DFT results

| compound | symmetry | system | functional | result | experiment |
|---|---|---|---|---|---|
| Hf8MnTe6 | Pmmn, orthorhombic | - | r²SCAN | ρ_calc 9.87 g cm⁻³; signed distance to the hull of all other phases (positive above) 12 meV per atom; cohesive energy 5.20 eV per atom; total DOS at the Fermi energy 0.49 per eV per atom | - |
| AlZn3Ba2 | P-6m2, hexagonal | - | r²SCAN | ρ_calc 4.74 g cm⁻³; signed distance to the hull of all other phases (positive above) 60 meV per atom; cohesive energy 2.21 eV per atom; total DOS at the Fermi energy 0.69 per eV per atom | - |
| AgMgGaSe3 | Cc | - | r²SCAN+rVV10 | ρ_calc 4.85 g cm⁻³; signed distance to the hull of all other phases (positive above) 26 meV per atom; cohesive energy 3.48 eV per atom | - |
| ZrHf5N3 | C2/m, monoclinic | - | r²SCAN | ρ_calc 12.22 g cm⁻³; signed distance to the hull of all other phases (positive above) 12 meV per atom; cohesive energy 7.12 eV per atom; total DOS at the Fermi energy 0.41 per eV per atom | - |
| Ir3Si | I4/mcm, tetragonal | - | r²SCAN | ρ_calc 18.31 g cm⁻³; signed distance to the hull of all other phases (positive above) 29 meV per atom; cohesive energy 6.91 eV per atom; total DOS at the Fermi energy 0.58 per eV per atom | density = 18.511 g/cm³ (X-ray) |
| HgMg2S3 | Fdd2, orthorhombic | - | r²SCAN | ρ_calc 4.05 g cm⁻³; signed distance to the hull of all other phases (positive above) 32 meV per atom; cohesive energy 3.28 eV per atom | - |
| NbNiAs | Pnma | - | r²SCAN | ρ_calc 8.87 g cm⁻³; signed distance to the hull of all other phases (positive above) -17 meV per atom; cohesive energy 5.24 eV per atom; total DOS at the Fermi energy 0.15 per eV per atom | - |
| GeAsTe | C2/m | - | rev-vdW-DF2 | ρ_calc 5.54 g cm⁻³; signed distance to the hull of all other phases (positive above) 96 meV per atom; total DOS at the Fermi energy 0.29 per eV per atom | - |
| Th4Os2Br3 | P-3m1 | - | vdW-DF-cx | ρ_calc 9.71 g cm⁻³; signed distance to the hull of all other phases (positive above) 12 meV per atom; total DOS at the Fermi energy 0.57 per eV per atom | - |
| Cs2HfB2O6 | R-3m, rhombohedral | - | r²SCAN | ρ_calc 5.32 g cm⁻³; signed distance to the hull of all other phases (positive above) -9 meV per atom; cohesive energy 6.19 eV per atom | - |
| Mg3BO3F3 | P63/m, hexagonal | - | r²SCAN | ρ_calc 3.02 g cm⁻³; signed distance to the hull of all other phases (positive above) -21 meV per atom; cohesive energy 5.59 eV per atom | density = 2.98 g/cm³ (fluoborite, natural mineral) |
| Sc5Sb4Te | Immm | - | r²SCAN+rVV10 | ρ_calc 5.55 g cm⁻³; signed distance to the hull of all other phases (positive above) 5 meV per atom; cohesive energy 4.67 eV per atom; total DOS at the Fermi energy 0.25 per eV per atom | - |
| Fe4ScSi2 | Pnnm, orthorhombic | no spin | r²SCAN | ρ_calc 6.30 g cm⁻³; cohesive energy 4.71 eV per atom; total DOS at the Fermi energy 1.45 per eV per atom | - |
| perovskite BiSrO3 | - | - | r²SCAN | ρ_calc 7.39 g cm⁻³; signed distance to the hull of all other phases (positive above) -3 meV per atom; cohesive energy 4.52 eV per atom | - |
| Co4N | Pm-3m, cubic | - | r²SCAN | ρ_calc 8.16 g cm⁻³; signed distance to the hull of all other phases (positive above) 94 meV per atom; cohesive energy 4.65 eV per atom; total DOS at the Fermi energy 0.98 per eV per atom | - |
| NbCa2O4 | Pbam, orthorhombic | - | r²SCAN | ρ_calc 4.38 g cm⁻³; signed distance to the hull of all other phases (positive above) 75 meV per atom | - |
| Cd2ScSbO6 | R3 | - | r²SCAN | ρ_calc 6.64 g cm⁻³; signed distance to the hull of all other phases (positive above) -11 meV per atom; cohesive energy 4.65 eV per atom | - |
| CoP2O7 | P21/c, monoclinic | - | r²SCAN+U | ρ_calc 3.39 g cm⁻³; signed distance to the hull of all other phases (positive above) 129 meV per atom | - |
| Cd3ZnO4 | Pmn21 | - | r²SCAN | ρ_calc 6.44 g cm⁻³; signed distance to the hull of all other phases (positive above) 60 meV per atom; cohesive energy 3.28 eV per atom | - |
| Os2MnZr3 | P4/mmm, tetragonal | - | r²SCAN | ρ_calc 10.98 g cm⁻³; signed distance to the hull of all other phases (positive above) 50 meV per atom; cohesive energy 6.50 eV per atom; total DOS at the Fermi energy 0.66 per eV per atom | - |
| Co6MnSi | Amm2, orthorhombic | - | r²SCAN | ρ_calc 8.14 g cm⁻³; signed distance to the hull of all other phases (positive above) 76 meV per atom; cohesive energy 4.70 eV per atom; total DOS at the Fermi energy 0.61 per eV per atom | - |
| Zn2AgCu | P4/mmm, tetragonal | - | r²SCAN | ρ_calc 8.98 g cm⁻³; signed distance to the hull of all other phases (positive above) 24 meV per atom; cohesive energy 2.50 eV per atom; total DOS at the Fermi energy 0.22 per eV per atom | - |
| Ag3InP2O8 | C2/m, monoclinic | - | r²SCAN+rVV10 | ρ_calc 6.02 g cm⁻³; signed distance to the hull of all other phases (positive above) 3 meV per atom; cohesive energy 4.71 eV per atom | - |
| orthorhombic CaTiO3 | Pnma | - | r²SCAN | ρ_calc 4.05 g cm⁻³; signed distance to the hull of all other phases (positive above) -32 meV per atom; cohesive energy 6.51 eV per atom | density = 3.98 g/cm³ (298 K) |
| Lu2ZrO5 | P-1 | - | r²SCAN | ρ_calc 8.25 g cm⁻³; signed distance to the hull of all other phases (positive above) 40 meV per atom; cohesive energy 7.36 eV per atom | - |
| CdZnGe2P4 | I-4 | - | r²SCAN | ρ_calc 4.38 g cm⁻³; signed distance to the hull of all other phases (positive above) 12 meV per atom; cohesive energy 3.20 eV per atom | - |
| MoLa6O12 | R-3, rhombohedral | - | r²SCAN+rVV10 | ρ_calc 6.19 g cm⁻³; signed distance to the hull of all other phases (positive above) 11 meV per atom; cohesive energy 6.93 eV per atom | - |
| cubic Ag2O | Pn-3m | - | r²SCAN | ρ_calc 7.15 g cm⁻³; signed distance to the hull of all other phases (positive above) -10 meV per atom; cohesive energy 3.01 eV per atom | density = 7.243 g/cm³ (cubic, 298 K, X-ray density), cohesive energy = 2.92 eV per atom (heats of formation) |
| PtThSi | P-6m2, hexagonal | - | r²SCAN | ρ_calc 11.84 g cm⁻³; signed distance to the hull of all other phases (positive above) 19 meV per atom; cohesive energy 6.66 eV per atom; total DOS at the Fermi energy 0.61 per eV per atom | - |
| InSiS3 | P-31m, trigonal | - | r²SCAN+rVV10 | ρ_calc 3.63 g cm⁻³; signed distance to the hull of all other phases (positive above) -1 meV per atom; cohesive energy 4.07 eV per atom | - |
| Sc4YLa3O12 | Pm, monoclinic | - | r²SCAN | ρ_calc 5.57 g cm⁻³; signed distance to the hull of all other phases (positive above) 13 meV per atom; cohesive energy 7.13 eV per atom | - |
| FeRu2Si | Fm-3m, cubic | - | GGA-PBEsol | ρ_calc 9.56 g cm⁻³; signed distance to the hull of all other phases (positive above) 15 meV per atom; total DOS at the Fermi energy 0.72 per eV per atom | - |